Calculated properties

* Cl<sub>3</sub>IPdRb<sub>2</sub> (Amm2, orthorhombic): PBEsol atomic volume 34.0 Å³/atom
* CoPt<sub>4</sub> intermetallic, (10-11) surface slab, ~7 Å thick ({733} of the parent cubic lattice), outermost Pt replaced by Pd: PBEsol WF 5.32 eV